Calculated properties

bare Pt(111), reaction Ru(tmm)(CO)3 → C7H5O3Ru* + H* (by C-H scission; Ru(tmm)(CO)3 = tricarbonyl(trimethylenemethane)ruthenium), 1.07 nm² cell, gas at 10 Pa / transition-state theory on optB88-vdW//r²SCAN+rVV10 (remark: r2SCAN+rVV10 missed its lab check on sticking probabilities; its electronic state is in doubt; the adsorbed molecule has a nearly broken bond; with estimated vibrations) / Arrhenius activation energy of the reaction from the adsorbed state (250 °C): 1.07 eV / log10 of the rate constant of the reaction from the adsorbed state in s⁻¹ (250 °C): 3.1
bare TiN(100) slab, reaction [C4H12NSi]* + Zr(NMe2)4 → NMe2* + [C4H12NSi]Zr(NMe2)3* (Zr(NMe2)4 = tetrakis(dimethylamido)zirconium) at a full inhibitor layer of bis(dimethylamino)dimethylsilane (bound by SiMe2(NMe2)2 → SiC4H12N* + C2H6N*; 1.1 per nm²), at a gas pressure of 10 Pa, in a 1.78 nm² simulation cell / transition-state theory on optB88-vdW//r²SCAN+rVV10 (remark: not checked against measurements; a higher saddle may lie on the way; from a constrained structure, not a true saddle; with estimated vibrations) / Arrhenius activation energy of the reaction from the adsorbed state (250 °C): 2.91 eV / log10 of the rate constant of the reaction from the adsorbed state in s⁻¹ (250 °C): -20.6 / log10 of the forward rate per site in s⁻¹, ignoring the reverse reaction (250 °C): -26.7
OH-terminated amorphous Al2O3 (7.2 OH nm⁻²), reaction O-H* + MoCl5 → O-MoCl4* + HCl at a full inhibitor layer of methanesulfonic acid (bound by MeSO3H + OH* → CH3SO3* + H2O; 3.6 per nm²), less one molecule per cell,, at a gas pressure of 10 Pa, in a 1.11 nm² simulation cell / transition-state theory on rev-vdW-DF2//r²SCAN+rVV10 (remark: not checked against measurements; one patch of a glass that a learned potential made; the slab has a lower form; with estimated vibrations) / Arrhenius activation energy of the reaction from the adsorbed state (400 °C): 0.76 eV / log10 of the rate constant of the reaction from the adsorbed state in s⁻¹ (400 °C): 7.5 / log10 of the reaction probability per collision (400 °C): -3.2
OH-terminated amorphous SiO2 (4.1 OH nm⁻²), reaction O-H* + HfCl4 → O-HfCl3* + HCl at a full inhibitor layer of pivalic acid (bound by tBuCOOH + OH* → C5H9O2* + H2O; 2.8 per nm²), at a gas pressure of 10 Pa, in a 1.45 nm² simulation cell / transition-state theory on HSE06-D3(BJ)//r²SCAN+rVV10 (remark: not checked against measurements; one patch of a glass that a learned potential made; the slab has a lower form; with estimated vibrations) / Arrhenius activation energy of the reaction from the adsorbed state (250 °C): 0.64 eV / log10 of the rate constant of the reaction from the adsorbed state in s⁻¹ (250 °C): 6.9 / log10 of the reverse rate constant in s⁻¹ (250 °C): 11.6 / log10 of the reaction probability per collision (250 °C): -0.2
OH-terminated amorphous HfO2 (6.7 OH nm⁻²), reaction [C4H10O3P]H* + HfI4 → [C4H10O3P]HfI3* + HI at a full inhibitor layer of butylphosphonic acid (bound by BuPO3H2 + OH* → PC4H10O3* + H2O; 3.3 per nm²), at a gas pressure of 10 Pa, in a 1.19 nm² simulation cell / transition-state theory on optB88-vdW//r²SCAN+rVV10 (remark: not checked against measurements; from a constrained structure, not a true saddle; one patch of a glass that a learned potential made; the top may be a constrained point on the way into the layer; with estimated vibrations) / Arrhenius activation energy of the reaction from the adsorbed state (250 °C): 0.36 eV / log10 of the rate constant of the reaction from the adsorbed state in s⁻¹ (250 °C): 8.6 / log10 of the reverse rate constant in s⁻¹ (250 °C): 7.6 / log10 of the reaction probability per collision (250 °C): -2.5
clean (110) surface of tungsten, reaction Hf(NMe2)4 → C8H23HfN4* + H* (by C-H scission; Hf(NMe2)4 = tetrakis(dimethylamido)hafnium) at a full inhibitor layer of 1,2,4-triazole (bound by triazole → C2H3N3*; 2.7 per nm²), less one molecule per cell,, at a gas pressure of 10 Pa, in a 1.48 nm² simulation cell / transition-state theory on r²SCAN+rVV10 (remark: not checked against measurements; with estimated vibrations) / Arrhenius activation energy of the reaction from the adsorbed state (250 °C): 0.78 eV / log10 of the prefactor of the reaction from the adsorbed state in s⁻¹ (250 °C): 13.1 / log10 of the rate constant of the reaction from the adsorbed state in s⁻¹ (250 °C): 5.6 / log10 of the reverse rate constant in s⁻¹ (250 °C): -1.7 / log10 of the reaction probability per collision (250 °C): 0.0
clean (0001) surface of ruthenium, reaction Ru(tmm)(CO)3 → C7H5O3Ru* + H* (by C-H scission; Ru(tmm)(CO)3 = tricarbonyl(trimethylenemethane)ruthenium) at a full inhibitor layer of 1,3-dimethylimidazol-2-ylidene (bound by IMe → C5H7N2* + ½ H2; 3.8 per nm²), less one molecule per cell,, at a gas pressure of 10 Pa, in a 1.57 nm² simulation cell / transition-state theory on optB88-vdW//r²SCAN+rVV10 (remark: not checked against measurements; from a constrained structure, not a true saddle; the top may be a constrained point on the way into the layer; with estimated vibrations) / Arrhenius activation energy of the reaction from the adsorbed state (250 °C): 1.08 eV / log10 of the rate constant of the reaction from the adsorbed state in s⁻¹ (250 °C): 2.1 / log10 of the reverse rate constant in s⁻¹ (250 °C): 3.6 / log10 of the reaction probability per collision (250 °C): -7.2
amorphous Si3N4 with 4.3 NH2 and 4.3 NH per nm², carrying the product of Mo(CO)6 → Mo(CO)5* + CO, reaction Mo(CO)5* + H2 → Mo(CO)5(H2) (which leaves the surface), at a gas pressure of 10 Pa, in a 1.16 nm² simulation cell / transition-state theory on r²SCAN+rVV10 (remark: not checked against measurements; its edge-sharing tetrahedra may be unusually reactive; one patch of a glass that a learned potential made; the slab has a lower form) / Arrhenius activation energy of the reaction from the adsorbed state (250 °C): 0.98 eV / log10 of the prefactor of the reaction from the adsorbed state in s⁻¹ (250 °C): 11.7 / log10 of the rate constant of the reaction from the adsorbed state in s⁻¹ (250 °C): 2.2 / log10 of the reverse rate constant in s⁻¹ (250 °C): 9.4 / Arrhenius activation energy of desorption of the gaseous product (250 °C): 0.55 eV / log10 of the prefactor of desorption of the gaseous product in s⁻¹ (250 °C): 18.3